DFT results

O vacancy with added SH near the interface of amorphous HfO2 on amorphous In2O3, 0.6 Å into the amorphous In2O3 from interface 1 / TASK (remark: one site in one model; one charge is only metastable; the glass itself may hold the carrier; the passivant doesn't stay bonded at the defect; includes a wider rearrangement of the stack; the same calculation in HSE06 missed its lab check) / thermodynamic charge-state transition energy (+3/+2) measured from the valence band top of amorphous In2O3 2.42 eV